First-principles data

Within PBEsol on HSE06 geometries, substitutional N on the O site paired with substitutional Si on the In site (N_{O}–Si_{In}) in bixbyite In₂O₃ (charge +1, spin 1/2, on the In site with 6 O at a mean 2.19 Å, about C1 symmetry, nucleus: In with 1 N at 2.08 Å and 5 O at 2.16 to 2.48 Å, 2.08 Å from the atom with the most spin) (remark: this charge is never the stable one) is found to have a quadrupole coupling eQVzz/h of ¹¹⁵In of -270 MHz and a net spin on the atom (in its Voronoi cell) of -0.008 electrons.
Within HSE06, substitutional W on the In site paired with an In vacancy (W_{In}–V_{In}) in InGaZnO₄ [P2/m] (Ga and Zn ordered in rows, charge +2, spin 1, on the In site with 6 O at a mean 2.19 Å and the In site with 6 O at a mean 2.19 Å, about C2 symmetry, nucleus: In with 6 O at 2.13 to 2.21 Å, 2.19 Å from the atom with the most spin) is found to have a quadrupole coupling eQVzz/h of ¹¹⁵In of 153 MHz, a field-gradient asymmetry η of 0.05, a net spin on the atom (in its Voronoi cell) of -0.009 electrons, a net s spin on the atom (in its PAW sphere) of -0.008 electrons, a net p spin on the atom (in its PAW sphere) of -0.012 electrons and a net d spin on the atom (in its PAW sphere) of 0.002 electrons.